Crystal & Symmetry & System & Functional & Remark & Result \\
\hline
Cu2Bi2O2SSe & P4mm & +1.2% uniaxial strain along [001] & MACE-MPA-0+D3(BJ) (machine-learned potential) & - & elastic strain energy 0.505 meV per atom; uniaxial tensile stress (negative in compression) 0.817 GPa \\
NaAgAl2S4 & I-4 & +2% biaxial strain in the (001) plane & PBEsol & - & elastic strain energy 2.166 meV per atom; mean biaxial stress (tension positive) 0.798 GPa \\
wurtzite CdSe & P63mc & -2.25% uniaxial strain along [11-20], other dimensions held & optB86b-vdW & - & elastic strain energy 3.222 meV per atom; uniaxial tensile stress (negative in compression) -1.544 GPa \\
NaGeCl3 & R3c, no. 161 & (0001) biaxial strain, ε = +0.75% & GAM & - & elastic strain energy -0.045 meV per atom; mean biaxial stress (tension positive) 0.121 GPa \\
Cd2Zn4S3Se3 & P3m1 & +1% biaxial strain in the (10-10) plane, other dimensions held & LDA & - & elastic strain energy 1.902 meV per atom; mean biaxial stress (tension positive) 1.590 GPa \\
Ga5PAs3Sb & R3m, no. 160 & under uniaxial strain of +2.25% in the [11-20] direction, other dimensions fixed & r2SCAN & - & elastic strain energy 4.781 meV per atom; uniaxial tensile stress (negative in compression) 2.828 GPa \\
NiCuSn4 & P4/mmm & +3.6% shear strain between [110] and [001] & r2SCAN & doubtful & elastic strain energy 2.142 meV per atom \\
Sr2IrCd intermetallic & Cm, no. 8 & (001) biaxial strain, ε = +0.75% & MACE-MPA-0 (machine-learned potential) & - & elastic strain energy 1.088 meV per atom; mean biaxial stress (tension positive) 0.631 GPa \\
TaMn4Ru intermetallic & F-43m, no. 216 & (111) biaxial strain, ε = +1% & MACE-MPA-0 (machine-learned potential) & - & elastic strain energy 1.366 meV per atom; mean biaxial stress (tension positive) 2.771 GPa \\
spinel CdAl2O4 & - & [110], [001] shear strain component = +4.5% & r2SCAN+rVV10 & - & elastic strain energy 6.905 meV per atom; shear stress τ 4.731 GPa \\
wurtzite GaN & P6_3mc, no. 186 & (10-10) biaxial strain, ε = +3% & r2SCAN & - & elastic strain energy 24.80 meV per atom; mean biaxial stress (tension positive) 11.24 GPa \\
TiRh2Al3 intermetallic & P4/mmm, no. 123 & (001) biaxial strain, ε = +1.5% & PET-OMat-S (machine-learned potential) & - & elastic strain energy 4.456 meV per atom; mean biaxial stress (tension positive) 3.226 GPa \\
ilmenite-type MgGeO3 & R-3, no. 148 & [0001] axis strained uniaxially by +0.5% & PET-OMat-S (machine-learned potential) & - & elastic strain energy 0.197 meV per atom; uniaxial tensile stress (negative in compression) 1.236 GPa \\
B3PAsSb & Cm, no. 8 & under uniaxial strain of +1.6% in the [100] direction, other dimensions fixed & PET-OMAD-S (machine-learned potential) & - & elastic strain energy 3.129 meV per atom; uniaxial tensile stress (negative in compression) 4.396 GPa \\
In4Al2PSb5 & P3m1, no. 156 & (0001) biaxial strain, ε = -3% & PBEsol & - & elastic strain energy 18.44 meV per atom; mean biaxial stress (tension positive) -3.288 GPa \\
FrCs4HBr4 & I4/m, no. 87 & under uniaxial strain of +3% in the [100] direction, other dimensions fixed & r2SCAN+rVV10 & - & elastic strain energy 3.005 meV per atom; uniaxial tensile stress (negative in compression) 0.677 GPa \\
Sn2Ge3S2Te3 & Cm, no. 8 & [100] axis strained uniaxially by +1% & PBEsol & - & elastic strain energy 0.332 meV per atom; uniaxial tensile stress (negative in compression) 0.418 GPa \\
mohite (Cu2SnS3) & - & [001] axis strained uniaxially by +1% & N12 & - & elastic strain energy 0.375 meV per atom; uniaxial tensile stress (negative in compression) 0.826 GPa \\
magnesium cadmium zinc oxide (MgCdZnO3) & P3m1, no. 156 & [1-100] axis strained uniaxially by +0.75% & PBEsol & - & elastic strain energy 0.147 meV per atom; uniaxial tensile stress (negative in compression) 0.648 GPa \\
strontium calcium lead telluride (Sr2CaPbTe4) & P2/m, no. 10 & under uniaxial strain of +1.5% in the [001] direction, other dimensions fixed & PBEsol & - & elastic strain energy 1.589 meV per atom; uniaxial tensile stress (negative in compression) 0.975 GPa \\
Ti2CSi MAX phase & - & (0001) biaxial strain, ε = +1.5% & PBEsol & - & elastic strain energy 5.905 meV per atom; mean biaxial stress (tension positive) 4.827 GPa \\
Cd3Hg2SeTe4 & R3m, no. 160 & (10-10) biaxial strain, ε = -1.6% & Stillinger-Weber (force field) & - & elastic strain energy 3.983 meV per atom; mean biaxial stress (tension positive) -1.239 GPa \\
PbSnSSe & R3m, no. 160 & [1-100] axis strained uniaxially by +0.8% & CHGNet 0.3.0 (machine-learned potential) & - & elastic strain energy 0.056 meV per atom; uniaxial tensile stress (negative in compression) 0.080 GPa \\
InGa4P2As3 & R3m, no. 160 & (0001) biaxial strain, ε = +2.4% & r2SCAN+rVV10+SOC & - & elastic strain energy 13.19 meV per atom; mean biaxial stress (tension positive) 3.740 GPa \\